DFT results

| Crystal | Symmetry | Theory | Colour CIELAB (L*) | Colour CIELAB (a*) | Colour CIELAB (b*) | Colour CIELAB (C*) |
|---|---|---|---|---|---|---|
| monoclinic Y-Mg-Ni compound YMg3Ni | P2_1/m, no. 11 | r2SCAN meta-GGA | 84 | -1 | 1 | 1 |
| tetragonal Y-Zr-Ga compound YZrGa | P4/nmm, no. 129 | r2SCAN meta-GGA | 76 | 3 | 5 | 5 |
| trigonal Sc10Ge6C | P-31m, no. 162 | r2SCAN meta-GGA | 74 | -1 | 0.00 | 2 |
| trigonal PdAu2Sb6 (palladium gold antimonide) | P-31m, no. 162 | r2SCAN+rVV10 | 87 | -1 | 1 | 1 |